Calculated properties

r2SCAN ΔSCF gives a beryllium–sulfur defect pair (Be_Al–S_N) in 2H-aluminum nitride (charge 0, atom: Be with 3 N at 1.76 to 1.77 Å and 1 S at 2.12 Å, part of the defect) (remark: such values missed their lab check, which had only other elements; functionals differ on Be's initial-state shifts) an initial-state component of the Be 1s XPS chemical shift, referenced to beryllium substituting for aluminum in the -1 charge state of 0.45 eV and a final-state relaxation contribution to the Be 1s BE shift (reference: Be on the Al sublattice at charge -1) of -0.03 eV.
HSE06 predicts that a lead-on-magnesium substitution in tetragonal ordered Mg0.5Zn0.5Se [P-4m2] (ordered phase of the alloy) (remark: a further charge may be stable) has a highest stable charge state of 2 e and a minimum stable charge state of 0.00 e.